Ir2La5Ge (I4/mcm)
functional: DFT-r2SCAN
enthalpy of formation: -0.77 eV atom⁻¹

Ag8Te (I4/mmm)
functional: DFT-r2SCAN
ρλ figure of merit along the worst transport axis: 18.1 ×10⁻¹⁶ Ω m²

MoWSe2S2 (P3m1)
functional: r2SCAN+rVV10
tungsten 5d occupation number per atom: 4.9
occupied W 5d band center relative to the valence band maximum: -3.52 eV
molybdenum 4d occupation number per atom: 5.2
occupied Mo 4d band center relative to the valence band maximum: -3.40 eV
selenium 4p occupation number per atom: 4.2
occupied Se 4p band center relative to the valence band maximum: -3.52 eV

Re3BiO12 (R3c)
functional: DFT-r2SCAN
V_zz at the Bi nucleus: -9.17 ×10²¹ V/m²
quadrupole asymmetry parameter for bismuth: 0.00
absolute value of the nuclear quadrupole coupling constant of bismuth: 93.6 MHz
highest pure quadrupole resonance frequency of bismuth: 15.6 MHz
V_zz at the Re nucleus: -10.3 ×10²¹ V/m²
quadrupole asymmetry parameter for rhenium: 0.61

HfPd5 (C2/m)
functional: DFT-r2SCAN
mean Hf Bader volume: 12.3 Å^3
mean Pd Bader volume: 16.2 Å^3

MoRb3H7 (Fmm2)
functional: DFT-r2SCAN
electron density-of-states effective mass: 2.6 mₑ
CB effective density of states at 300 K: 1e+20 cm^-3
energy of the next same-spin conduction band above the lowest conduction band: 0.25 eV
effective mass (holes): 32 mₑ
m_dh*: 22 mₑ
effective density of states at the valence band edge at 300 K: 2.7e+21 cm^-3

Ga2MgS4 (P-42m)
functional: DFT-r2SCAN
elastic constant C11: 77.0 GPa
elastic constant C12: 55.6 GPa
elastic constant C13: 33.0 GPa
elastic constant C33: 68.6 GPa
elastic constant C44: 29.3 GPa
elastic constant C66: 54.0 GPa

Co2Si3 (P-3m1)
functional: DFT-r2SCAN
enthalpy of formation: -0.37 eV atom⁻¹

MnZn4Se5 (R3m)
functional: DFT-r2SCAN
V_zz at the Mn nucleus: -0.43 ×10²¹ V/m²
quadrupole asymmetry parameter for manganese: 0.79
absolute value of the nuclear quadrupole coupling constant of manganese: 3.42 MHz
highest pure quadrupole resonance frequency of manganese: 0.937 MHz

PaInLiBr6 (P-31c)
functional: r2SCAN+rVV10
electron density-of-states effective mass: 16 mₑ
CB effective density of states at 300 K: 1.5e+21 cm^-3
energy of the next same-spin conduction band above the lowest conduction band: 0.00 eV
absolute energy difference between the majority- and minority-spin conduction band edges: 0.41 eV
m_dh*: 17 mₑ
effective density of states at the valence band edge at 300 K: 1.8e+21 cm^-3

Ga3Zn5La2 (Ibam)
functional: DFT-r2SCAN
calculated band gap: 0.00 eV

Au3InAl (P21/m)
functional: DFT-r2SCAN
optical dielectric constant (real part, 633 nm): -22
dielectric loss factor ε″ at 633 nm wavelength: 19

PtRbGe2 (Cmcm)
functional: DFT-r2SCAN
Im ε_inter at ħω = 3 eV: 6.0
Im ε_inter at ħω = 5 eV: 5.0

PdCsI2Br6 (C2)
functional: r2SCAN+rVV10 shifted to the HSE06 gap
calculated optical absorption onset relative to E_g: 0.06 eV
threshold energy for direct absorption of 10 per micrometer: 1.76 eV
direct-transition absorption coefficient α(589 nm): 19 per μm
ideal PCE at 0.5 μm absorber thickness (direct transitions only): 30.8 %

Rh2GeSb (P2_1/m)
functional: DFT-r2SCAN
volume-normalized absorption cross section of a small nanosphere in water (400–700 nm): 12 μm²/μm³
volume-normalized absorption cross section of a small nanosphere in water (700–1350 nm): 3.5 μm²/μm³

IrMg2Sr (Cmcm)
functional: DFT-r2SCAN
mean Sr Bader volume: 21.7 Å^3
mean Mg Bader volume: 12.2 Å^3
mean Ir Bader volume: 50.7 Å^3

Ru2NbGa (P4/mmm)
functional: DFT-r2SCAN
ρλ figure of merit along the worst transport axis: 42.9 ×10⁻¹⁶ Ω m²

BaSr2TeO6 (P21/c)
functional: DFT-r2SCAN
elastic constant C46: -6.4 GPa

Mn3VHf2 (R-3m)
functional: DFT-r2SCAN
perceptual lightness L*: 79
a* (CIELAB colour): -1
b* (CIELAB color): -1
C* value in CIELAB color space: 1

Ag4SO4 (I-42m)
functional: DFT-HSE06
calculated band gap: 0.00 eV

Y4O13NH9 (P2_1)
functional: r2SCAN shifted to the HSE06 gap
threshold energy for direct absorption of 1 per micrometer: 5.40 eV
calculated optical absorption onset relative to E_g: 0.12 eV
threshold energy for direct absorption of 10 per micrometer: 6.68 eV
direct-transition absorption coefficient α(589 nm): 0.00 per μm
ideal PCE at 0.5 μm absorber thickness (direct transitions only): 0.0 %

YSc2Te (Cmcm)
functional: r2SCAN+rVV10
mean net atomic charge of Y from Bader analysis: 1.06 e
mean net atomic charge of Sc from Bader analysis: 0.50 e
mean net atomic charge of Te from Bader analysis: -2.05 e

CaSbF5 (Pbcm)
functional: DFT-HSE06
calculated direct gap E_g^dir: 6.26 eV
calculated fundamental gap including spin–orbit effects: 6.10 eV
calculated min. direct gap (incl. SOC): 6.21 eV

LaNiGa2 (Cmmm)
functional: DFT-r2SCAN
absolute value of the nuclear quadrupole coupling constant of nickel: 13.1 MHz
highest pure quadrupole resonance frequency of nickel: 6.61 MHz